Relaxed structures from a DFT study of these cases:
- an N vacancy with added 2 F near the interface of Si3N4 on the polar faces of GaN
- an N vacancy near the interface of Si3N4 on the polar faces of GaN

They can include metastable forms and reference structures, such as a clean host or a free molecule. Learned potentials proposed many of the starting structures, and made any amorphous part.

A periodic cell (F2Ga75H21N145Si50, net moment 1 μB), relaxed in HSE06:
293
Lattice="11.4786 0 0 -0.4415 11.4701 0 -0.2932 -0.2245 23.9293" pbc="T T T"
H 7.528 10.305 0.046
N 0.061 6.596 0.528
N 0.773 3.446 0.654
N 9.211 4.423 0.679
N 6.213 5.029 0.792
N 2.189 8.861 0.847
N 4.344 11.078 0.796
N 1.759 0.465 0.881
N 7.002 2.002 0.867
N 4.003 2.721 0.947
N 3.092 5.766 0.856
N 8.355 7.397 0.94
N 5.289 8.081 0.914
N 10.567 9.659 0.864
N 7.471 10.408 1.046
N 10.095 1.263 1.195
Ga 1.812 7.019 1.347
Ga 8.707 2.565 1.362
Ga 2.59 4.052 1.361
Ga 11.021 4.808 1.351
Ga 4.784 6.262 1.422
Ga 10.194 7.837 1.363
Ga 0.884 10.21 1.415
Ga 6.579 0.28 1.454
Ga 3.449 0.904 1.496
Ga 0.477 1.678 1.46
Ga 5.794 3.244 1.541
Ga 7.922 5.61 1.488
Ga 3.942 9.334 1.514
Ga 7.019 8.624 1.574
Ga 9.25 10.903 1.561
N 2.587 3.989 3.348
N 11.012 4.802 3.296
N 1.723 7.083 3.339
N 10.148 7.838 3.329
N 6.571 0.192 3.421
N 3.518 0.945 3.44
N 0.414 1.737 3.43
N 8.799 2.526 3.379
N 7.921 5.565 3.404
N 4.844 6.311 3.391
N 3.937 9.362 3.43
N 0.849 10.127 3.39
N 5.7 3.282 3.46
N 7.025 8.609 3.481
N 9.242 10.893 3.481
Ga 1.731 0.442 4.037
Ga 10.123 1.243 4.042
Ga 7.034 1.986 4.027
Ga 3.919 2.746 4.032
Ga 0.846 3.513 4.02
Ga 9.255 4.284 4.013
Ga 3.047 5.787 3.956
Ga -0.017 6.574 4
Ga 8.389 7.348 4.037
Ga 2.151 8.851 4.029
Ga 10.586 9.617 4.045
Ga 6.146 5.055 4.059
Ga 5.251 8.076 4.069
Ga 7.458 10.41 4.079
Ga 4.382 11.153 4.078
N 3.043 5.793 5.932
N 1.716 0.447 5.999
N 10.116 1.223 6.002
N 7.022 1.977 5.982
N 3.917 2.744 5.985
N 0.836 3.512 5.972
N 9.243 4.282 5.96
N 6.142 5.04 5.99
N -0.044 6.569 5.953
N 8.367 7.348 5.975
N 5.246 8.089 6.001
N 2.153 8.865 5.977
N 10.564 9.632 5.988
N 7.462 10.405 6.014
N 4.365 11.154 6.018
Ga 6.572 0.201 6.639
Ga 3.473 0.966 6.637
Ga 0.406 1.729 6.641
Ga 8.784 2.494 6.607
Ga 5.687 3.246 6.604
Ga 2.599 4.023 6.612
Ga 11.007 4.786 6.608
Ga 7.91 5.558 6.582
Ga 4.796 6.296 6.605
Ga 1.733 7.072 6.586
Ga 10.131 7.862 6.619
Ga 7.019 8.613 6.602
Ga 3.914 9.364 6.619
Ga 0.841 10.141 6.649
Ga 9.238 10.903 6.63
N 7.891 5.564 8.513
N 4.795 6.283 8.549
N 1.728 7.078 8.528
N 7.006 8.618 8.538
N 6.555 0.187 8.588
N 3.462 0.964 8.589
N 0.404 1.724 8.611
N 8.768 2.495 8.556
N 5.674 3.235 8.551
N 2.59 4.014 8.566
N 11.007 4.786 8.554
N 10.122 7.894 8.564
N 3.904 9.351 8.555
N 0.833 10.143 8.611
N 9.226 10.901 8.588
Ga 9.217 4.3 9.13
Ga -0.04 6.594 9.144
Ga 8.346 7.35 9.13
Ga 5.241 8.075 9.145
Ga 10.098 1.222 9.197
Ga 6.998 1.976 9.194
Ga 3.909 2.748 9.225
Ga 0.847 3.51 9.248
Ga 6.137 5.014 9.158
Ga 3.022 5.795 9.201
Ga 2.148 8.846 9.219
Ga 7.453 10.39 9.198
Ga 4.325 11.133 9.188
Ga 1.722 0.44 9.29
Ga 10.558 9.673 9.29
N 9.201 4.34 11.047
N 8.345 7.375 11.04
N 10.064 1.238 11.134
N 6.144 4.976 11.104
N 3.007 5.795 11.143
N -0.058 6.629 11.059
N 5.245 8.037 11.076
N 4.275 11.081 11.12
N 6.987 1.953 11.155
N 3.899 2.752 11.177
N 0.831 3.524 11.241
N 2.15 8.817 11.166
N 7.427 10.387 11.161
N 1.724 0.425 11.27
N 10.557 9.738 11.317
Ga 10.96 4.861 11.647
Ga 6.474 0.149 11.716
Ga 8.768 2.562 11.672
Ga 7.871 5.619 11.707
Ga 4.8 6.241 11.698
Ga 10.091 7.894 11.726
Ga 6.994 8.581 11.7
Ga 3.928 9.268 11.747
Ga 0.352 1.707 11.842
Ga 5.67 3.214 11.778
Ga 1.675 7.043 11.81
Ga 3.497 0.958 11.864
Ga 2.607 4.048 11.921
Ga 9.123 10.995 11.86
Ga 0.937 10.093 11.987
H 0.191 1.52 13.384
N 6.082 -0.008 13.545
H 3.78 1.133 13.452
N 8.896 2.958 13.515
N 10.778 5.19 13.575
N 8.069 5.772 13.621
N 5.017 6.079 13.589
N 9.98 7.808 13.618
N 6.966 8.272 13.586
N 1.384 7.118 13.727
N 4.054 8.649 13.728
N 2.949 4.273 13.794
N 8.99 -0.01 13.906
N 5.568 3.124 13.869
N 1.615 9.8 13.903
H -0.03 4.533 13.998
H 6.538 3.368 14.094
Si 9.131 4.565 14.058
Si 8.383 7.41 14.133
H 4.256 9.583 14.113
Si -0.236 6.827 14.244
Si 5.482 7.589 14.179
H 0.465 2.676 14.407
Si 4.55 4.637 14.352
H 9.305 10.974 14.442
Si 2.381 8.315 14.462
Si 5.573 1.325 14.563
Si 6.935 11.171 14.614
Si 8.804 1.712 14.659
N 0.561 3.394 15.127
Si 0.946 10.59 15.181
N 7.239 1.368 15.268
Si 2.176 3.913 15.262
N 1.558 0.799 15.44
N 10.707 10.624 15.515
N 9.184 4.301 15.723
N 10.112 1.832 15.783
N 8.435 7.852 15.833
N 4.63 0.464 15.89
N 3.356 2.746 15.852
N 5.655 7.639 15.887
N 6.56 10.17 15.922
N -0.406 6.782 15.986
Si -0.089 0.791 16.102
Si 10.611 3.448 16.121
N 4.692 4.837 16.081
N 2.776 8.034 16.157
Si 3.012 1.183 16.283
H 9.041 5.097 16.329
N 1.941 5.257 16.388
Si 6.997 8.573 16.415
N 1.276 10.031 16.833
Si 9.784 7.579 16.852
Si 4.343 7.931 16.888
Si 5.224 10.863 16.9
Si 4.522 3.353 16.973
H 6.368 2.023 17.062
Si 0.483 5.76 17.126
Si 3.429 5.396 17.195
Si -0.39 10.191 17.159
N 11.061 4.234 17.548
N 4.202 9.576 17.511
Si 2.472 9.172 17.588
N 5.656 2.358 17.712
N -0.174 0.321 17.796
H 6.767 6.095 17.814
N 10.293 8.922 17.848
N 2.568 1.351 17.94
N 9.371 6.447 18.053
N 4.028 6.707 18.092
N 7.001 8.742 18.124
N 6.739 0.116 18.16
H 8.61 2.275 18.206
N 3.497 4.009 18.2
H 1.925 0.658 18.294
N 0.579 6.755 18.568
N 9.48 2.252 18.726
Si 7.89 6.043 18.762
Si 7.275 10.347 18.815
Si 9.98 3.92 18.917
Si 10.204 0.732 19.037
Si 2.702 2.731 18.956
Si 5.82 1.29 19.156
N 8.31 4.473 19.279
Si 10.535 6.518 19.343
N 2.049 8.899 19.336
N 8.898 10.683 19.281
Si 10.058 9.33 19.535
Si 6.437 8.125 19.7
Si 4.232 6.279 19.811
Si 1.567 7.297 19.925
N 4.882 -0.057 19.973
N 1.354 3.083 19.97
N 10.869 4.954 20.003
N 3.865 2.298 20.129
N 5.404 4.925 20.157
N 7.471 6.889 20.227
N 6.43 2.494 20.344
N 2.522 5.885 20.265
N 9.871 7.809 20.264
N 4.834 7.924 20.265
N 6.572 9.757 20.273
Si 7.108 4.084 20.399
N -0.106 9.97 20.496
N 10.791 1.07 20.612
Si 1.078 4.681 20.57
Si 1.629 10.149 20.592
N 2.03 0.438 20.707
Si 4.945 3.38 20.759
Si 4.705 9.741 20.778
Si 3.708 0.763 20.878
H -0.492 10.802 20.941
Si 0.857 1.725 20.989
Si 8.679 7.396 21.439
N 0.652 7.33 21.531
H 0.059 8.158 21.495
N 3.07 9.939 21.673
Si 7.181 10.074 21.872
N 8.236 0.297 21.985
H 7.422 0.911 21.962
Si 9.713 1.211 21.969
N 7.385 4.386 22.122
N 0.651 4.707 22.264
N 9.537 6.031 22.345
N 8.171 8.768 22.288
N 4.793 3.643 22.449
N 5.48 10.074 22.382
N 4.189 0.936 22.522
N 9.869 2.906 22.481
F 2.454 2.831 22.645
Si -0.184 6.172 22.633
H 5.54 6.194 22.604
Si 0.174 3.129 22.814
Si 8.936 4.381 22.82
F 10.617 0.322 22.982
Si 5.913 4.811 22.965
Si 4.057 10.795 22.975
Si 3.909 2.436 23.198
H 5.037 7.923 23.826
H 1.952 8.658 23.756
H 10.166 9.507 23.781
H 8.011 7.313 23.858

A periodic cell (F2Ga75H21N145Si50, charge -1), relaxed in HSE06:
293
Lattice="11.4786 0 0 -0.4415 11.4701 0 -0.2932 -0.2245 23.9293" pbc="T T T"
H 7.625 10.3 0.044
N 0.108 6.659 0.555
N 9.305 4.475 0.745
N 0.862 3.55 0.791
N 6.287 5.042 0.763
N 2.237 8.907 0.841
N 4.366 11.135 0.773
N 1.787 0.519 0.886
N 10.188 1.278 0.916
N 7.092 2.015 0.856
N 4.068 2.777 0.89
N 3.152 5.82 0.868
N 5.345 8.125 0.898
N 10.613 9.702 0.854
N 8.401 7.424 0.961
N 7.524 10.436 1.038
Ga 8.852 2.496 1.342
Ga 6.626 0.302 1.424
Ga 2.694 4.105 1.4
Ga 4.865 6.293 1.384
Ga 1.869 7.07 1.353
Ga 10.228 7.901 1.377
Ga 0.923 10.259 1.403
Ga 3.483 0.972 1.463
Ga 0.435 1.681 1.46
Ga 5.874 3.258 1.502
Ga 11.063 4.901 1.452
Ga 7.969 5.629 1.506
Ga 3.993 9.382 1.492
Ga 9.313 11.043 1.49
Ga 7.075 8.667 1.574
N 1.763 7.122 3.346
N 10.186 7.878 3.341
N 6.607 0.223 3.403
N 3.558 0.99 3.421
N 0.457 1.779 3.442
N 8.839 2.563 3.387
N 5.745 3.311 3.435
N 2.645 4.032 3.37
N 11.055 4.854 3.364
N 7.96 5.6 3.421
N 4.893 6.347 3.373
N 3.977 9.399 3.414
N 0.886 10.166 3.384
N 7.064 8.645 3.482
N 9.28 10.936 3.452
Ga 1.769 0.486 4.018
Ga 10.159 1.278 4.011
Ga 7.082 2.019 4.003
Ga 3.973 2.779 4.026
Ga 0.896 3.543 4.025
Ga 9.283 4.308 4.024
Ga 6.183 5.083 4.045
Ga 3.098 5.833 3.951
Ga 0.024 6.629 4.024
Ga 8.424 7.385 4.037
Ga 2.189 8.895 4.016
Ga 10.611 9.672 4.026
Ga 5.291 8.112 4.053
Ga 7.508 10.452 4.052
Ga 4.42 11.193 4.054
N 3.072 5.829 5.931
N 1.747 0.478 5.99
N 10.144 1.253 5.994
N 7.048 2.006 5.971
N 3.949 2.775 5.982
N 0.867 3.547 5.979
N 9.269 4.313 5.974
N 6.167 5.068 5.983
N -0.016 6.609 5.971
N 8.394 7.379 5.978
N 5.272 8.12 5.991
N 2.18 8.898 5.969
N 10.589 9.667 5.979
N 7.49 10.437 6
N 4.392 11.185 6.002
Ga 6.599 0.231 6.619
Ga 3.5 0.995 6.622
Ga 0.43 1.758 6.625
Ga 8.81 2.519 6.594
Ga 5.718 3.273 6.593
Ga 2.629 4.055 6.604
Ga 11.033 4.818 6.605
Ga 7.933 5.588 6.577
Ga 4.824 6.328 6.595
Ga 1.762 7.107 6.583
Ga 10.153 7.901 6.617
Ga 7.044 8.648 6.588
Ga 3.941 9.397 6.603
Ga 0.865 10.174 6.634
Ga 9.263 10.938 6.615
N 8.781 2.517 8.549
N 5.691 3.26 8.544
N 7.903 5.59 8.51
N 4.808 6.309 8.542
N 1.739 7.105 8.526
N 7.019 8.644 8.528
N 3.917 9.376 8.543
N 6.569 0.211 8.575
N 3.478 0.99 8.577
N 0.418 1.75 8.601
N 2.606 4.041 8.561
N 11.02 4.812 8.553
N 10.132 7.921 8.563
N 0.845 10.167 8.601
N 9.239 10.925 8.579
Ga 9.228 4.322 9.12
Ga 6.149 5.038 9.148
Ga -0.031 6.62 9.139
Ga 8.355 7.375 9.124
Ga 5.254 8.101 9.132
Ga 10.111 1.245 9.184
Ga 7.011 1.998 9.182
Ga 3.924 2.772 9.212
Ga 0.858 3.534 9.237
Ga 3.033 5.822 9.191
Ga 2.159 8.872 9.208
Ga 7.465 10.414 9.186
Ga 4.339 11.158 9.173
Ga 1.735 0.465 9.272
Ga 10.569 9.697 9.283
N 9.199 4.355 11.039
N 8.341 7.39 11.036
N 10.067 1.252 11.124
N 6.988 1.971 11.146
N 6.143 4.995 11.095
N 3.001 5.821 11.132
N -0.069 6.647 11.055
N 5.245 8.057 11.063
N 4.278 11.1 11.105
N 1.727 0.444 11.248
N 3.902 2.773 11.164
N 0.829 3.543 11.232
N 2.147 8.834 11.156
N 7.428 10.403 11.152
N 10.556 9.754 11.312
Ga 10.954 4.879 11.643
Ga 6.476 0.166 11.706
Ga 8.771 2.575 11.661
Ga 7.869 5.632 11.701
Ga 4.797 6.261 11.682
Ga 10.082 7.912 11.731
Ga 6.991 8.597 11.696
Ga 3.926 9.288 11.731
Ga 3.497 0.977 11.848
Ga 0.356 1.722 11.826
Ga 5.67 3.232 11.769
Ga 1.661 7.061 11.804
Ga 2.604 4.068 11.901
Ga 9.123 11.011 11.852
Ga 0.934 10.116 11.97
H 3.758 1.145 13.432
H 0.205 1.512 13.366
N 6.077 0.008 13.533
N 8.897 2.955 13.506
N 10.751 5.2 13.57
N 8.046 5.765 13.62
N 5.004 6.095 13.57
N 9.939 7.819 13.622
N 6.944 8.276 13.58
N 1.335 7.138 13.72
N 4.03 8.664 13.704
N 2.93 4.305 13.768
N 8.979 -0.011 13.895
N 5.557 3.14 13.864
N 1.593 9.821 13.876
H -0.052 4.545 13.99
H 6.524 3.393 14.093
Si 9.115 4.562 14.059
Si 8.347 7.404 14.14
H 4.225 9.595 14.099
Si 5.455 7.604 14.167
Si 4.527 4.66 14.337
Si -0.283 6.837 14.255
H 0.458 2.665 14.383
Si 2.349 8.331 14.432
H 9.296 10.971 14.43
Si 5.573 1.339 14.556
Si 8.803 1.707 14.648
Si 6.923 11.168 14.608
N 0.545 3.398 15.088
Si 2.15 3.94 15.233
Si 0.912 10.576 15.169
N 7.238 1.368 15.262
N 1.537 0.78 15.451
N 10.668 10.611 15.489
N 9.17 4.274 15.721
N 10.118 1.817 15.769
N 3.327 2.763 15.801
N 8.373 7.806 15.848
N 4.611 0.475 15.858
N 5.608 7.642 15.875
N 6.534 10.158 15.907
N 10.981 6.756 15.996
Si -0.104 0.761 16.111
Si 10.614 3.437 16.102
N 4.65 4.869 16.063
N 2.738 8.05 16.106
Si 2.999 1.206 16.255
N 1.899 5.293 16.344
H 8.991 5.042 16.355
Si 6.951 8.557 16.428
N 1.206 9.974 16.804
Si 4.477 3.38 16.941
Si 9.671 7.485 16.913
Si 4.29 7.948 16.859
Si 5.192 10.864 16.876
H 6.339 2.062 17.038
Si 0.446 5.773 17.111
Si -0.457 10.12 17.122
Si 3.379 5.434 17.172
N 11.083 4.222 17.526
N 4.146 9.596 17.47
Si 2.428 9.156 17.561
N 5.596 2.363 17.669
N -0.19 0.25 17.792
N 10.192 8.888 17.843
N 2.563 1.388 17.915
H 8.732 2.261 17.994
H 6.693 5.857 17.979
N 6.699 0.104 18.134
N 3.42 4.03 18.135
N 9.234 6.341 18.124
N 3.899 6.774 18.067
N 6.947 8.725 18.133
H 2.023 0.631 18.301
N 0.467 6.795 18.534
N 9.54 2.216 18.605
Si 7.222 10.332 18.811
Si 10.029 3.907 18.895
Si 10.177 0.688 18.998
Si 2.741 2.755 18.958
Si 7.774 5.812 18.974
Si 5.758 1.282 19.116
Si 10.452 6.485 19.347
N 1.988 8.9 19.307
N 8.855 10.679 19.289
N 8.408 4.307 19.446
Si 10.015 9.319 19.537
Si 6.406 8.101 19.731
Si 4.104 6.347 19.806
N 4.847 -0.07 19.938
Si 1.444 7.326 19.897
N 1.384 3.065 20.033
N 10.917 4.936 20.002
N 3.96 2.355 20.075
N 5.148 5.109 20.118
N 2.382 5.925 20.224
N 4.767 7.995 20.241
N 6.42 2.437 20.253
N 7.43 6.872 20.311
N 9.835 7.803 20.266
N 6.568 9.756 20.287
N 2.057 0.41 20.517
N -0.136 9.979 20.505
N 10.729 1.124 20.608
Si 5.1 3.546 20.623
Si 1.088 4.711 20.592
Si 1.63 10.123 20.564
Si 0.861 1.583 20.709
Si 7.85 3.204 20.688
Si 3.725 0.829 20.815
Si 4.689 9.763 20.773
H -0.559 10.731 21.043
N 0.616 7.41 21.545
Si 8.649 7.425 21.464
H 0.011 8.229 21.519
Si 9.352 1.698 21.596
N 3.034 9.953 21.677
Si 7.192 10.128 21.876
N 8.327 0.304 22.095
N 7.559 4.157 22.189
N 0.699 4.795 22.303
N 8.162 8.803 22.301
F 0.791 1.865 22.419
N 4.988 3.615 22.371
N 9.555 6.108 22.392
N 5.462 10.159 22.364
N 4.049 0.985 22.489
N 10.076 3.066 22.54
H 7.586 0.794 22.611
F 2.575 3.181 22.612
H 5.883 6.174 22.557
Si -0.17 6.264 22.665
Si 9.047 4.466 22.911
Si 6.094 4.757 22.912
Si 4.02 10.855 22.949
Si 3.961 2.544 23.12
Si 0.193 3.364 23.064
H 5.106 7.978 23.812
H 1.994 8.699 23.75
H 10.203 9.525 23.77
H 8.051 7.333 23.88

A periodic cell (F2Ga75H21N145Si50, charge +3), relaxed in HSE06:
293
Lattice="11.4786 0 0 -0.4415 11.4701 0 -0.2932 -0.2245 23.9293" pbc="T T T"
H 7.299 10.424 0.036
N 0.034 6.61 0.531
N 6.621 2.065 0.655
N 0.747 3.502 0.747
N 9.163 4.428 0.66
N 6.186 5.062 0.814
N 4.25 11.056 0.788
N 4.01 2.709 0.911
N 3.063 5.79 0.854
N 8.31 7.436 0.923
N 5.239 8.114 0.907
N 2.117 8.874 0.858
N 10.494 9.699 0.859
N 1.647 0.51 0.963
N 9.95 1.311 1.035
N 7.363 10.478 1.038
Ga 8.594 2.571 1.273
Ga 2.628 4.048 1.331
Ga 10.954 4.869 1.415
Ga 4.748 6.311 1.427
Ga 1.771 7.027 1.38
Ga 10.142 7.882 1.366
Ga 0.805 10.212 1.433
Ga 6.431 0.281 1.483
Ga 3.375 0.946 1.492
Ga 0.283 1.697 1.472
Ga 7.889 5.658 1.492
Ga 3.868 9.328 1.538
Ga 9.165 10.988 1.504
Ga 6.969 8.667 1.566
Ga 5.671 3.405 1.729
N 8.66 2.555 3.3
N 2.555 4 3.328
N 10.948 4.823 3.322
N 10.103 7.859 3.323
N 6.495 0.244 3.41
N 3.448 0.963 3.438
N 0.328 1.753 3.429
N 7.871 5.598 3.401
N 4.799 6.332 3.392
N 1.678 7.09 3.352
N 3.882 9.378 3.442
N 0.794 10.143 3.394
N 9.172 10.919 3.442
N 6.972 8.638 3.47
N 5.645 3.319 3.567
Ga 1.662 0.457 4.043
Ga 10.02 1.266 4.003
Ga 0.806 3.535 4.009
Ga 9.18 4.297 4.008
Ga 3.007 5.797 3.972
Ga -0.069 6.602 4.021
Ga 8.344 7.382 4.04
Ga 2.097 8.863 4.046
Ga 10.517 9.648 4.035
Ga 6.968 2.003 4.091
Ga 3.841 2.752 4.076
Ga 6.11 5.118 4.112
Ga 5.206 8.1 4.08
Ga 7.401 10.436 4.067
Ga 4.309 11.169 4.091
N 9.198 4.285 5.949
N 3.008 5.801 5.94
N 1.671 0.461 5.997
N 10.062 1.245 5.969
N 6.981 1.988 6.012
N 3.874 2.752 6.01
N 0.801 3.522 5.958
N 6.107 5.062 6.022
N -0.083 6.584 5.962
N 8.331 7.363 5.973
N 5.208 8.103 6.006
N 2.11 8.877 5.985
N 10.518 9.653 5.977
N 7.416 10.423 5.999
N 4.321 11.169 6.022
Ga 0.357 1.742 6.632
Ga 8.748 2.507 6.624
Ga 5.646 3.264 6.626
Ga 2.558 4.036 6.628
Ga 10.967 4.795 6.601
Ga 7.883 5.575 6.596
Ga 4.756 6.317 6.627
Ga 1.697 7.081 6.595
Ga 10.093 7.88 6.621
Ga 6.984 8.628 6.604
Ga 3.875 9.375 6.628
Ga 9.194 10.923 6.62
Ga 6.529 0.205 6.655
Ga 3.427 0.972 6.655
Ga 0.796 10.153 6.652
N 10.985 4.788 8.548
N 7.875 5.569 8.522
N 1.709 7.081 8.536
N 6.987 8.623 8.538
N 6.531 0.19 8.596
N 3.436 0.967 8.602
N 0.379 1.729 8.603
N 8.748 2.5 8.563
N 5.651 3.241 8.568
N 2.566 4.019 8.579
N 4.773 6.291 8.567
N 10.102 7.901 8.563
N 3.883 9.356 8.562
N 0.811 10.149 8.613
N 9.204 10.91 8.577
Ga 9.199 4.303 9.135
Ga -0.061 6.598 9.14
Ga 8.328 7.357 9.133
Ga 10.079 1.226 9.199
Ga 6.98 1.978 9.196
Ga 3.886 2.75 9.23
Ga 0.822 3.511 9.246
Ga 6.12 5.021 9.161
Ga 3.002 5.8 9.207
Ga 5.225 8.084 9.151
Ga 2.127 8.851 9.218
Ga 7.437 10.394 9.195
Ga 4.303 11.136 9.196
Ga 1.696 0.445 9.294
Ga 10.535 9.678 9.284
N 8.343 7.371 11.046
N 10.064 1.236 11.137
N 9.198 4.335 11.054
N 6.144 4.975 11.113
N -0.06 6.625 11.06
N 5.246 8.036 11.086
N 4.272 11.078 11.129
N 6.986 1.947 11.158
N 3.895 2.747 11.191
N 0.831 3.522 11.249
N 3.008 5.792 11.16
N 2.147 8.813 11.171
N 7.431 10.383 11.157
N 1.719 0.424 11.281
N 10.553 9.733 11.316
Ga 10.957 4.859 11.641
Ga 6.479 0.139 11.705
Ga 8.767 2.555 11.674
Ga 7.873 5.615 11.703
Ga 4.806 6.242 11.691
Ga 10.091 7.89 11.72
Ga 6.999 8.582 11.701
Ga 3.927 9.266 11.744
Ga 0.345 1.704 11.849
Ga 5.674 3.207 11.759
Ga 1.671 7.042 11.801
Ga 3.495 0.948 11.87
Ga 2.609 4.039 11.899
Ga 9.127 10.99 11.853
Ga 0.929 10.089 11.974
H 0.192 1.533 13.398
N 6.119 -0.036 13.541
H 3.815 1.126 13.46
N 8.903 2.943 13.523
N 10.784 5.176 13.576
N 8.075 5.764 13.628
N 5.038 6.067 13.595
N 10 7.785 13.62
N 6.987 8.268 13.595
N 1.415 7.078 13.737
N 4.072 8.629 13.738
N 3.007 4.267 13.823
N 9.028 -0.03 13.905
N 5.609 3.104 13.879
N 1.626 9.761 13.911
H -0.024 4.513 13.983
H 6.592 3.334 14.068
Si 9.141 4.549 14.062
Si 8.403 7.403 14.139
H 4.271 9.567 14.114
Si -0.22 6.801 14.247
Si 5.507 7.591 14.187
H 0.504 2.682 14.405
Si 4.636 4.612 14.37
H 9.344 10.953 14.433
Si 5.63 1.3 14.547
Si 2.409 8.289 14.468
Si 6.975 11.139 14.605
Si 8.84 1.687 14.657
N 0.593 3.397 15.133
Si 0.979 10.573 15.186
N 7.277 1.336 15.27
Si 2.189 3.933 15.299
N 1.603 0.787 15.436
N 10.744 10.618 15.534
N 9.207 4.295 15.73
N 10.147 1.821 15.79
N 8.474 7.837 15.842
N 4.678 0.468 15.882
N 3.379 2.77 15.861
N 5.693 7.615 15.896
N 6.594 10.145 15.921
N -0.371 6.761 15.994
Si -0.049 0.786 16.105
Si 10.632 3.44 16.12
N 4.762 4.827 16.091
Si 3.069 1.172 16.246
N 2.817 8.006 16.169
H 9.072 5.097 16.329
N 1.987 5.25 16.423
Si 7.036 8.553 16.419
N 1.322 10.028 16.844
Si 9.823 7.562 16.86
Si 4.391 7.917 16.901
Si 5.272 10.851 16.892
Si 4.607 3.344 16.976
H 6.428 1.992 17.052
Si 0.507 5.74 17.136
Si 3.492 5.39 17.203
Si -0.345 10.184 17.17
N 4.24 9.569 17.507
N 11.088 4.208 17.559
Si 2.514 9.149 17.575
N 5.726 2.335 17.714
N -0.118 0.321 17.815
H 6.796 6.071 17.826
N 2.661 1.353 17.915
N 10.347 8.906 17.859
N 9.409 6.426 18.063
N 4.086 6.689 18.111
N 7.047 8.718 18.133
N 6.81 0.088 18.155
H 8.65 2.247 18.172
N 3.58 3.996 18.198
H 2.047 0.627 18.254
N 0.606 6.718 18.584
N 9.487 2.222 18.744
Si 7.927 6.022 18.765
Si 7.332 10.316 18.822
Si 2.8 2.72 18.941
Si 10.001 3.891 18.922
Si 10.228 0.712 19.032
Si 5.919 1.257 19.154
N 8.339 4.453 19.294
N 2.103 8.842 19.319
N 8.955 10.66 19.304
Si 10.565 6.485 19.357
Si 10.115 9.304 19.543
Si 6.484 8.099 19.707
Si 4.276 6.254 19.829
N 1.407 3.043 19.943
Si 1.604 7.253 19.918
N 4.975 -0.062 19.985
N 10.91 4.91 20.021
N 3.868 2.301 20.19
N 5.417 4.887 20.219
N 7.508 6.858 20.238
N 2.553 5.833 20.259
N 9.913 7.784 20.272
N 4.882 7.904 20.277
N 6.631 9.733 20.289
N 6.466 2.463 20.366
Si 7.125 4.07 20.405
N -0.031 9.918 20.514
N 2.157 0.345 20.575
N 10.866 1.098 20.603
Si 1.116 4.653 20.559
Si 1.711 10.062 20.557
Si 0.987 1.553 20.665
Si 4.974 3.334 20.83
Si 4.779 9.72 20.781
Si 3.808 0.754 20.892
H -0.428 10.641 21.105
Si 8.72 7.374 21.439
N 0.7 7.31 21.533
H 0.116 8.145 21.483
N 3.121 9.896 21.664
H 7.539 0.899 21.824
Si 7.247 10.038 21.89
N 8.332 0.275 21.992
Si 9.821 1.159 22.02
N 7.411 4.366 22.133
N 0.741 4.707 22.285
N 9.586 6.006 22.329
N 8.231 8.737 22.303
F 1.108 2.068 22.363
N 5.533 10.039 22.401
N 4.265 0.882 22.543
N 9.997 2.903 22.483
N 4.859 3.537 22.525
Si -0.144 6.191 22.645
H 5.516 6.164 22.589
Si 8.956 4.402 22.816
F 10.795 0.211 22.883
Si 0.125 3.321 23.013
Si 5.92 4.802 22.976
Si 4.069 10.711 22.973
Si 4.798 2.152 23.504
H 7.971 7.372 23.842
H 4.979 7.953 23.82
H 1.886 8.655 23.768
H 10.105 9.521 23.773
